We ran PBEsol+D3 on orthorhombic Al5AsP2Sb2 in #44 and found that its conduction-band effective mass is 0.33 m₀.
We ran DFT-PBEsol on tetragonal Cd4S4TeZn in #119 and found that its conduction-band effective mass is 0.09 m₀.
We ran TASK on TaPtAl in F-43m and found that its conduction-band effective mass is 0.19 m₀.
When a two-dimensional crystal of monoclinic Mo2S3Te in #12 (layer count 2) is calculated with HSE12s, the conduction-band effective mass is 0.59 m₀.